Computed values

EAM (force field) predicts that Pt has a longitudinal wave velocity of the polycrystalline aggregate of 4.110 km s⁻¹, a transverse acoustic velocity vT in polycrystalline form of 1.699 km s⁻¹ and an elastic-constant Debye temperature TD of 231.8 K. In experiments on Pt (Fm-3m), the longitudinal speed of sound is 3988 m/s, or 3.988 km/s (polycrystal, 293 K), the transverse speed of sound is 1730 m/s, or 1.73 km/s (293 K) and the Debye temperature is 240 K (fcc).